DFT results

crystal  case  functional  remark  ΦBn = EC(oxide) − EF(metal) [eV]
TiN(001)/a-Al₂O₃/TiN(001) sandwich structure with 5.2 additional oxygen atoms per square nanometre  interface 2  LAK  one small model of the interface; the same calculation in HSE06 failed its lab check  2.01
TaN(001)/a-HfO₂/TaN(001) sandwich structure with 4.8 additional oxygen atoms per square nanometre  interface 1  LAK  one small model of the interface; the same calculation in HSE06 failed its lab check  1.32
stack of monoclinic HfO2(010) between Pt(111) electrodes  interface 2  hybrid DFT (HSE06)  one small model of the interface; run without spin; this method failed its lab check  2.59
TiN(001)/a-ZrO₂/TiN(001) sandwich structure with 5.2 additional oxygen atoms per square nanometre  interface 1  DFT (PBEsol)  one small model of the interface; the same calculation in HSE06 failed its lab check  1.55